First-principles data

Calculations on the reaction CBr4(g) → CBr3* + Br* (dissociative adsorption; CBr3 goes to the As atom and Br to the In atom) at a threefold atom at the trench's edge and the dimer atom that it bears (bare In and bare As) on adsorbate-free InAs(001)-β2(2×4) (A = 2.96 nm² per surface cell) with r2SCAN+rVV10 yield a zero-point correction to the adsorption energy before reaction of 0.00 eV and a zero-point correction to the reaction energy (from the separated reactants to the product) of 0.02 eV.
With r2SCAN+rVV10, we obtain for the reaction N-H* + WF6 → N-WF5* + HF (first ligand exchange) on β-Si3N4(10-10) functionalized with 4.5 NH2 and 4.5 NH per square nanometer (in-plane supercell area of 1.32 nm²) (remark: includes a rearrangement of the surface; other bonds change too) a zero-point correction to the adsorption energy before reaction of 0.06 eV.
With r2SCAN+rVV10, we obtain for the reaction SiH3CH3(g) → SiH2CH3* + H* (dissociative adsorption) at two neighbouring atoms of a step's edge (bare C and bare C) on otherwise H-terminated 4H-SiC(0001) with bilayer steps (A = 2.62 nm² per surface cell) a zero-point correction to the adsorption energy before reaction of 0.02 eV and a zero-point correction to the reaction energy (from the separated reactants to the product) of 0.20 eV.
With r2SCAN+rVV10, we obtain for the reaction O-H* + Zr(MeCp)2Me(OMe) → O-Zr(MeCp)2(OMe)* + CH4 (first ligand exchange) on hydroxylated α-Al2O3(0001), with 15.3 bridging OH per nm² (1.37 nm² cell) a zero-point correction to the adsorption energy before reaction of 0.02 eV and a zero-point correction to the reaction energy (from the separated reactants to the separated products) of -0.05 eV.
With r2SCAN+rVV10, we obtain for the reaction OH* + HCOOH → O2CH* + H2O (surface group's replacement) on hydroxylated (010) surface of β-Ga2O3 with terminal and bridging OH densities of 5.8 and 5.8 nm⁻², respectively (A = 1.37 nm² per surface cell) a zero-point correction to the adsorption energy before reaction of 0.01 eV and a zero-point correction to the reaction energy (from the separated reactants to the separated products) of -0.06 eV.
Calculations on the ligand transfer O* + BF3 → O-BF2* + F*, which hands F to a top Hf atom (originally bonded to 5 O) on bare amorphous HfO2 (1.19 nm² cell) with r2SCAN+rVV10 (remark: a ligand has nearly transferred in the adsorbed state; one patch of a glass that a learned potential made) yield a zero-point correction to the adsorption energy before reaction of 0.03 eV.
With r2SCAN+rVV10, we obtain for the reaction O-H* + AlCl3 → O-AlCl2* + HCl (first ligand exchange) on hydroxylated bixbyite In2O3(111) surface with a bridging OH density of 3.4 nm⁻² (A = 1.78 nm² per surface cell) a zero-point correction to the adsorption energy before reaction of 0.04 eV and a zero-point correction to the reaction energy (from the separated reactants to the separated products) of -0.06 eV.
With r2SCAN+rVV10, we obtain for the reaction WCl5 → WCl4* + Cl* (dissociative adsorption) on bare Ta(110) facet (A = 1.23 nm² per surface cell) a zero-point correction to the adsorption energy before reaction of 0.02 eV.